Simulation summary

We ran r2SCAN+rVV10 on I at the S position (IS) (next to 2 Cd and 4 Mg) in magnesium cadmium sulfide MgCdS₂ [No. 123] (1 out of 16) and found that its theoretical max. energy gap near EF is 0.657 eV and its theoretical HOMO-LUMO energy gap ΔEHL is 0.000 eV.
When Se5S [C2] is calculated with HSE06@PBE, the theoretical max. energy gap near EF is 1.326 eV and the theoretical HOMO-LUMO energy gap ΔEHL is 1.326 eV.
We ran HSE06@PBE on HgMg₃STe₃ [No. 156] and found that its theoretical max. energy gap near EF is 1.373 eV and its theoretical HOMO-LUMO energy gap ΔEHL is 1.373 eV.
When a neutral Zn-on-Hg antisite defect (ZnHg) (next to 4 S) in Hg₂S₄SeZn₃ [No. 8] (30-atom simulation cell) is calculated with HSE06@PBE, the theoretical max. energy gap near EF is 1.603 eV and the theoretical HOMO-LUMO energy gap ΔEHL is 1.603 eV.
When Ge at the Al position (GeAl) in gallium aluminum nitride GaAlN₂ [No. 156] (1 out of 9) is calculated with DFT (PBEsol), the theoretical max. energy gap near EF is 2.540 eV and the theoretical HOMO-LUMO energy gap ΔEHL is 0.000 eV.
When Ga at the Li position (GaLi) in lithium niobium sulfide Li₃NbS₄ [No. 215] (doped with 8.33% gallium) is calculated with vdW-DF-cx, the theoretical max. energy gap near EF is 1.589 eV and the theoretical HOMO-LUMO energy gap ΔEHL is 1.589 eV.
We ran HSE06 hybrid DFT on S₅Se₃W₄ [No. 156] and found that its theoretical max. energy gap near EF is 0.990 eV and its theoretical HOMO-LUMO energy gap ΔEHL is 0.990 eV.
We ran DFT (PBEsol) on a neutral O vacancy defect (VO) (site 5 of 5) in tantalum niobium oxide TaNbO₅ [No. 6] (28-atom simulation cell) (remark: doubtful: the moment doesn't fit the electron count, so bands are partly filled on this k-mesh) and found that its theoretical max. energy gap near EF is 2.027 eV and its theoretical HOMO-LUMO energy gap ΔEHL is 0.000 eV.
When ClO₃Rb [No. 160] is calculated with AM05, the theoretical max. energy gap near EF is 5.297 eV and the theoretical HOMO-LUMO energy gap ΔEHL is 5.297 eV.
We ran r2SCAN meta-GGA on a neutral As vacancy defect (VAs) in AsMg₂RbSe [No. 119] (-1% biaxial strain in the (001) plane of the ordered structure, 25-atom supercell) and found that its theoretical max. energy gap near EF is 0.303 eV and its theoretical HOMO-LUMO energy gap ΔEHL is 0.142 eV.
We ran PBEsol0 on the copper gallium tungsten oxide CuGaW₂O₈ [No. 3] and found that its theoretical max. energy gap near EF is 2.178 eV and its theoretical HOMO-LUMO energy gap ΔEHL is 2.178 eV.
We ran HSE03 on a neutral Mg vacancy defect (VMg) in a sheet of magnesium cadmium chloride MgCdCl₄ (24-atom simulation cell) and found that its theoretical max. energy gap near EF is 5.258 eV, its theoretical HOMO-LUMO energy gap ΔEHL is 0.290 eV, its total spin moment per cell is 2 μB and its highest spin moment of any atom is 0.247 μB.